{"formula": "Hf3CN2", "sg": "C2/m", "case": "(100) surface, 4.9 Å film", "xc": "DFT-r2SCAN", "remark": "doubtful: it includes the strain energy of another functional's geometry", "surface energy [J/m²]": 3.83}
{"formula": "LiPt", "sg": "P-6m2", "case": "(11-20) surface, 6.9 Å film", "xc": "DFT (LDA)", "surface energy [J/m²]": 2.02}
{"formula": "niobium phosphide NbP", "sg": "P-6m2, No. 187", "case": "(11-20)-oriented surface, t_film = 6.6 Å", "xc": "DFT-PBEsol", "surface energy [J/m²]": 2.60}
{"formula": "barium platinum germanide BaPtGe", "sg": "P2_13, No. 198", "case": "(001)-oriented surface, t_film = 10.3 Å", "xc": "PET-OMAD-S (machine-learned potential)", "surface energy [J/m²]": 0.88}
{"formula": "InGaS3", "sg": "Cm", "case": "(010) surface, 7.7 Å film", "xc": "PBE+D3", "remark": "doubtful: it includes the strain energy of another functional's geometry", "surface energy [J/m²]": 0.42}
{"formula": "Cu2Al3 intermetallic", "sg": "C2/m, No. 12", "case": "(010)-oriented surface, t_film = 4.4 Å", "xc": "DFT-PBEsol", "surface energy [J/m²]": 1.38}
{"formula": "ordered Mg0.4Cd0.6Te", "sg": "R3m, No. 160", "case": "(11-20)-oriented surface, t_film = 6.9 Å", "xc": "DFT-PBEsol", "surface energy [J/m²]": 0.33}
{"formula": "rocksalt SeSr", "sg": "Fm-3m, No. 225", "case": "(110)-oriented surface, t_film = 13.2 Å", "xc": "SevenNet-l3i5 (machine-learned potential)", "surface energy [J/m²]": 0.70}
{"formula": "beta-AgAlO2", "case": "(010)-oriented surface, t_film = 6.9 Å", "xc": "LAK", "remark": "doubtful: it includes the strain energy of another functional's geometry", "surface energy [J/m²]": 1.62}
{"formula": "CuAu-type BiNa", "case": "(110)-oriented surface, t_film = 12.2 Å", "xc": "DFT-PBE", "surface energy [J/m²]": 0.30}
{"formula": "calcium cobalt phosphide CaCo2P2", "sg": "I4/mmm, No. 139", "case": "(100)-oriented surface, t_film = 7.7 Å", "xc": "DFT-PBE", "surface energy [J/m²]": 1.24}
{"formula": "ordered In0.75Ga0.25N", "sg": "R3m, No. 160", "case": "(11-20)-oriented surface, t_film = 6.9 Å", "xc": "DFT-PBEsol", "surface energy [J/m²]": 1.38}
{"formula": "wurtzite BeSe", "case": "(11-20)-oriented surface, t_film = 7.3 Å", "xc": "rSCAN", "remark": "doubtful: it includes the strain energy of another functional's geometry", "surface energy [J/m²]": 0.48}
{"formula": "aluminum arsenide AlAs", "case": "(110)-oriented surface, t_film = 22.3 Å", "xc": "PBEsol+D3", "surface energy [J/m²]": 1.01}
{"formula": "ordered Sn0.5Si0.5O2", "sg": "I-4, No. 82", "case": "(100)-oriented surface, t_film = 8.0 Å", "xc": "r2SCAN+D3(BJ)", "remark": "doubtful: it includes the strain energy of another functional's geometry", "surface energy [J/m²]": 0.45}
{"formula": "CNNb2", "sg": "Imm2, No. 44", "case": "(100)-oriented surface, t_film = 4.5 Å", "xc": "DFT-PBEsol", "surface energy [J/m²]": 3.23}
{"formula": "europium sulfide EuS", "sg": "Fm-3m, No. 225", "case": "(001)-oriented surface, t_film = 5.7 Å", "xc": "DFT-PBE", "remark": "doubtful: it includes the strain energy of another functional's geometry", "surface energy [J/m²]": 0.44}
{"formula": "CdSeSn2Te2", "sg": "P2_1/m, No. 11", "case": "(010)-oriented surface, t_film = 6.6 Å", "xc": "MACE-MPA-0 (machine-learned potential)", "surface energy [J/m²]": 0.29}
{"formula": "SeTe", "sg": "P4/mmm, No. 123", "case": "(110)-oriented surface, t_film = 11.5 Å", "xc": "PET-OMat-S (machine-learned potential)", "surface energy [J/m²]": 0.15}
{"formula": "monoclinic HfO2", "sg": "P2_1/c, No. 14", "case": "(010)-oriented surface, t_film = 7.7 Å", "xc": "LAK", "remark": "doubtful: it includes the strain energy of another functional's geometry", "surface energy [J/m²]": 2.93}
{"formula": "GeNiSi", "sg": "F-43m, No. 216", "case": "(110)-oriented surface, t_film = 9.8 Å", "xc": "DFT-PBEsol", "surface energy [J/m²]": 1.14}
{"formula": "ordered Cd0.5Hg0.5S0.5Se0.5", "sg": "P3m1, No. 156", "case": "(11-20)-oriented surface, t_film = 4.2 Å", "xc": "DFT-PBEsol", "surface energy [J/m²]": 0.21}
{"formula": "ordered Ga0.2Al0.8Sb", "sg": "R3m, No. 160", "case": "(11-20)-oriented surface, t_film = 8.7 Å", "xc": "BLYP+D3", "remark": "doubtful: it includes the strain energy of another functional's geometry", "surface energy [J/m²]": 0.70}
{"formula": "scandium gold germanide ScAuGe", "sg": "P6_3mc, No. 186", "case": "(11-20)-oriented surface, t_film = 4.3 Å", "xc": "r2SCAN+SOC", "remark": "doubtful: it includes the strain energy of another functional's geometry", "surface energy [J/m²]": 1.33}